DFT results

Ba4SrFe3O12 (#229) | r²SCAN | magnon stiffness constant D 379 meV Å² | exchange stiffness parameter 6.0 pJ/m
V3Mn2Al3 (#71) | r²SCAN | magnon stiffness constant D 2400 meV Å² | exchange stiffness parameter 34 pJ/m
La4Sn2Bi (#122) | r²SCAN | magnon stiffness constant D 1360 meV Å² | exchange stiffness parameter 1.8 pJ/m
VCrMn2 (#225) | r²SCAN (remark: may be wrong, to judge by measurements) | magnon stiffness constant D 10200 meV Å² | exchange stiffness parameter 74 pJ/m
Ba3MgSn2O9 (P-3m1) | r²SCAN | magnon stiffness constant D 904 meV Å² | exchange stiffness parameter 3.4 pJ/m
ScCoP (#62) | r²SCAN | magnon stiffness constant D 429 meV Å² | exchange stiffness parameter 3.7 pJ/m
TiNi6Ga (#123) | r²SCAN | magnon stiffness constant D 562 meV Å² | exchange stiffness parameter 1.4 pJ/m
CaCu3Ru4O12 (#204) | r²SCAN | magnon stiffness constant D 405 meV Å² | exchange stiffness parameter 4.0 pJ/m
Li2Ac3OsO9 (P-3m1) | r²SCAN | magnon stiffness constant D 571 meV Å² | exchange stiffness parameter 1.2 pJ/m
ScRh4PdGa2 (#123) | r²SCAN | magnon stiffness constant D 738 meV Å² | exchange stiffness parameter 3.1 pJ/m
Ba2LaIrO6 (R-3) | r²SCAN | magnon stiffness constant D 376 meV Å² | exchange stiffness parameter 1.9 pJ/m
Sc3BrCl7 (#8) | r²SCAN | magnon stiffness constant D 327 meV Å² | exchange stiffness parameter 0.47 pJ/m
K2LiZnF6 (#225) | r²SCAN | magnon stiffness constant D 482 meV Å² | exchange stiffness parameter 1.5 pJ/m
CuV2Se2S2 (#216) | r²SCAN | magnon stiffness constant D 489 meV Å² | exchange stiffness parameter 4.7 pJ/m
V3Cr2Ni (#123) | r²SCAN | magnon stiffness constant D 4800 meV Å² | exchange stiffness parameter 23 pJ/m
Tl6RuO6 (#148) | r²SCAN | magnon stiffness constant D 912 meV Å² | exchange stiffness parameter 3.1 pJ/m
Li3Mn2Cl8 (#12) | r²SCAN | magnon stiffness constant D 84 meV Å² | exchange stiffness parameter 1.1 pJ/m
V3Cr2Ga3 (#44) | r²SCAN | magnon stiffness constant D 3520 meV Å² | exchange stiffness parameter 29 pJ/m
Ti6CrRu5 (Immm) | r²SCAN | magnon stiffness constant D 936 meV Å² | exchange stiffness parameter 2.8 pJ/m
Rh2Sn (#62) | r²SCAN | magnon stiffness constant D 590 meV Å² | exchange stiffness parameter 1.6 pJ/m
Sr3TaO6 (#12) | r²SCAN | magnon stiffness constant D 587 meV Å² | exchange stiffness parameter 1.5 pJ/m
C15 CaIr2 | r²SCAN | magnon stiffness constant D 980 meV Å² | exchange stiffness parameter 3.3 pJ/m
V3Cr2Ru (#123) | r²SCAN | magnon stiffness constant D 5220 meV Å² | exchange stiffness parameter 16 pJ/m
V5CrFe2 (I4/mmm) | r²SCAN | magnon stiffness constant D 4340 meV Å² | exchange stiffness parameter 22 pJ/m